First-principles data

r2SCAN+rVV10 run on OH-terminated amorphous SiO2 (4.1 OH nm⁻²), band of the O-H stretch of hydrogen-bonded OH bonded to Si (the higher in wavenumber of 2 such; one mode per cell) at the reacting site after the step O-H* + O-Ru(C5H5)* → (O)2Ru* + CpH (earlier: RuCp2 binds at O-H and loses Cp as CpH), 1.5 nm² cell (remark: such values missed their lab check in r2SCAN+rVV10; one small patch, and a learned potential made the glass; the product may have lower forms; rough for a hydrogen-bonded group) finished: anharmonicity-corrected wavenumber (Morse model) = 3498 cm^-1
r2SCAN-D4/SMD//B3LYP-D4 run on the aqueous cleavage of the Si-O bond of Si(OH)3-OPO(OH)2 (a cluster model of phosphosilicate glass) by HF with HCl, 3 further explicit waters, etchant at 1 mol/L, its parts already together, associative path (remark: this method missed its lab check) finished: ΔG_RC relative to isolated reactants (T = 25 °C) = -19.8 kJ/mol, ΔG at 25 °C from the separated reactants to the first transition state (Si–F bond formation with hydrogen transfer) = 19.3 kJ/mol, free energy of the adduct intermediate relative to the isolated reactants at 25 °C = -28.6 kJ/mol, Gibbs free energy of TS2 (Si–O bond cleavage) relative to the separated reactants at 25 °C = -10.1 kJ/mol, free energy of the product complex with respect to the isolated reactants at 25 °C = -37.7 kJ/mol
DFT-PBEsol run on wz-Al0.75Sc0.25N with Zr and compensating vacancies on 6.25% and 2.08% of the cation lattice sites, respectively, (0001) film at +1% biaxial strain, one quasi-random Al32Sc12Zr3N48 cell, uniform polarization reversal through the layered hexagonal structure (remark: the same calculation in r2SCAN+rVV10 missed its lab check; real films switch at far lower fields) finished: forward-switching intrinsic E_c, from the steepest gradient of the energy–polarization path = 13.2 MV/cm, theoretical intrinsic coercivity from the steepest slope of the polarization-reversal path, backward = 12.6 MV/cm
harmonic transition-state theory on rev-vdW-DF2 run on reaction HCOOH* → COOH* + H* on Ru(0001) precovered with 1.3 DMBD per nm², 1.59 nm² cell, dmbd: 2,3-dimethylbutadiene (remark: this method missed its lab check on clean surfaces' barriers; any barrier to entering the layer is left out) finished: log₁₀ of the reaction probability per gas-surface collision at 300 °C, without blocking by the layer = 0.0
r2SCAN+rVV10 run on (110) surface of tantalum carrying 3.3 F per nm² on the terrace, etch step *TaF3 + *F → TaF4(g) (the Ta is an adatom, and takes F from the terrace), 1.23 nm² cell (remark: the initial surface has a lower form; the open-shell product is less sure) finished: zero-point correction to the reaction energy to the separated products = -0.02 eV
ωB97M-V//ωB97X-D3(BJ) run on vapor-phase addition of BH3 to the niobium complex Nb((CH3)3CN)(N(CH3)2)3 to form NbH(BH2NC(CH3)3)(N(CH3)2)3 finished: Eckart tunnelling factor κ at 100 °C for the highest TS = 1, Eckart tunnelling factor κ at 200 °C for the highest TS = 1, Eckart tunnelling factor κ at 300 °C for the highest TS = 1, Eckart tunnelling factor κ at 400 °C for the highest TS = 1
rev-vdW-DF2 with HSE06 band edges run on monoclinic As2Se3 [#12], substitutional I on the Se site, on the 4i site with 3 As neighbours at a mean 2.58 Å, with the pure elements as reservoirs (remark: not converged with the cell's size; not checked against measurements) finished: formation energy with the Fermi level at midgap = 0.16 eV, stable charge state q at midgap E_F = 1 e
HSE06-D3(BJ)//r2SCAN+rVV10 run on amorphous HfO2 surface with 6.7 OH nm⁻², etch step *Hf + *OH + HCl(g) → *Hf-Cl + H2O(g) (HCl turning OH into H2O), 1.19 nm² cell (remark: not checked against measurements; a barrierless path may exist; a higher saddle may lie on the way; a lower path may exist; one patch of a glass that a learned potential made; the saddle covers only a later part of the step) finished: transition-state energy relative to the initial state of the path = 0.02 eV, saddle-point energy relative to the separated reactants = -0.58 eV
r2SCAN-D4/SMD//B3LYP-D4 run on the aqueous cleavage of the Si-O bond of Si(OH)2-O in the ring Si(OH)2O(SiH2O) (a cluster model of strained SiO2) by H3PO4, 3 further explicit waters, etchant at 1 mol/L, associative path (remark: this method missed its lab check; no saddle was found, so a constrained structure stands in for it) finished: Gibbs energy change from the separated reactants to transition state 2 (Si–O bond scission accompanied by 3 hydrogen transfers) at 25 °C = 0.9 kJ/mol
DFT (r2SCAN) run on monoclinic WO3 [#14], Fe interstitial defect finished: d_min(Fe–O), q = +5 = 1.84 Å, d_min(Fe–O), q = +4 = 1.80 Å, d_min(Fe–O), q = +3 = 2.01 Å, d_min(Fe–O), q = +2 = 1.99 Å
r2SCAN on r2SCAN+rVV10 geometries run on bare TiN(100), S atom (in OS; bonded to O, and to Ti of the surface) of reacted SOCl2 (split into OS (on Ti) and 2 × Cl (on Ti)), coverage 0.86 per nm² (remark: other products may be lower) finished: ground-state partial charge on S from Bader analysis = 0.19 e, Q_Bader of S (final state, incl. core-hole charge) = 0.18 e, Bader electrons gained by the adsorbate upon core-hole creation (overestimates the charge transfer) = 0.80
B3LYP-D4/C-PCM run on transition state in the aqueous cleavage of the Si-Si bond of SiH3-SiH3 (a cluster model of silicon) by HF, 1 further explicit water, etchant at 1 mol/L, direct path with no adduct; at this point: Si-F forms, Si-Si breaks and 2 H transfers (remark: a structure keeps a stray imaginary mode) finished: internuclear distance of the scissile Si–Si bond to the leaving group = 2.575 Å, absolute value of the imaginary frequency = 233 cm^-1, forming Si–F bond distance = 1.756 Å, angle between the forming bond and the leaving-group bond = 173 °